[r2SCAN] K2BeSnTe4 (space group I-42m): largest principal value of the r2SCAN BTE lattice thermal conductivity tensor at 300 K = 2.07 W/mK
[r2SCAN] monoclinic CuGaTeS (space group Cc, monoclinic): largest principal value of the r2SCAN BTE lattice thermal conductivity tensor at 300 K = 9.17 W/mK
[r2SCAN] c-BP: largest principal value of the r2SCAN BTE lattice thermal conductivity tensor at 300 K = 470.26 W/mK, relative increase in r²SCAN κ_lat at T = 300 K on removing phonon-isotope scattering = 11.4 %
[r²SCAN+D3] ZrVCl6 (space group P-31c), temperature: 300 (remark: without scattering by spins): largest principal value of the r2SCAN BTE lattice thermal conductivity tensor at 300 K = 3.05 W/mK, direction-averaged phonon thermal conductivity of the isotopically pure crystal at 300 K from the Boltzmann transport equation with r2SCAN = 2.29 W/mK, a-axis lattice thermal conductivity at 300 K (r2SCAN, phonon BTE) = 3.05 W/mK, lattice thermal conductivity along the b axis at 300 K (BTE, r2SCAN) = 3.05 W/mK, c-axis κ_lat at 300 K from first-principles Boltzmann transport (r²SCAN) = 0.70 W/mK
[r2SCAN] tetragonal ZnIn2SnP4 (space group I-4, tetragonal), temperature: 300: largest principal value of the r2SCAN BTE lattice thermal conductivity tensor at 300 K = 41.97 W/mK, direction-averaged phonon thermal conductivity of the isotopically pure crystal at 300 K from the Boltzmann transport equation with r2SCAN = 43.48 W/mK, Γ_4ph/Γ_total of heat-carrying phonons at 300 K (r2SCAN, BTE) = 20.2 %, phonon MFP at 50% of cumulative κ_L at 300 K from the Boltzmann transport equation with r2SCAN = 497.1 nm, a-axis lattice thermal conductivity at 300 K (r2SCAN, phonon BTE) = 41.97 W/mK, lattice thermal conductivity along the b axis at 300 K (BTE, r2SCAN) = 41.97 W/mK
[r2SCAN] InGaAsP (space group R3m): largest principal value of the r2SCAN BTE lattice thermal conductivity tensor at 300 K = 21.77 W/mK, relative increase in r²SCAN κ_lat at T = 300 K on removing phonon-isotope scattering = 0.82 %
[r2SCAN] rhombohedral ScAlCO (space group R-3m, rhombohedral), temperature: 300, grain: 20: largest principal value of the r2SCAN BTE lattice thermal conductivity tensor at 300 K = 17.48 W/mK, direction-averaged phonon thermal conductivity of the isotopically pure crystal at 300 K from the Boltzmann transport equation with r2SCAN = 17.29 W/mK, Γ_4ph/Γ_total of heat-carrying phonons at 300 K (r2SCAN, BTE) = 4.9 %, phonon MFP at 50% of cumulative κ_L at 300 K from the Boltzmann transport equation with r2SCAN = 73.7 nm, a-axis lattice thermal conductivity at 300 K (r2SCAN, phonon BTE) = 17.48 W/mK, lattice thermal conductivity along the b axis at 300 K (BTE, r2SCAN) = 17.48 W/mK
[r²SCAN+rVV10] tetragonal CuGa2AsTe2 (space group I-4m2, tetragonal): largest principal value of the r2SCAN BTE lattice thermal conductivity tensor at 300 K = 15.96 W/mK
[r²SCAN+rVV10] chalcopyrite ZnSiAs2: largest principal value of the r2SCAN BTE lattice thermal conductivity tensor at 300 K = 23.69 W/mK
[r2SCAN] α-NaFeO2-type SrHfN2: largest principal value of the r2SCAN BTE lattice thermal conductivity tensor at 300 K = 7.68 W/mK
[r2SCAN] 4H-ZnS: largest principal value of the r2SCAN BTE lattice thermal conductivity tensor at 300 K = 31.36 W/mK
[r²SCAN+rVV10] tetradymite-type Bi2Te2Se (space group R-3m): largest principal value of the r2SCAN BTE lattice thermal conductivity tensor at 300 K = 2.44 W/mK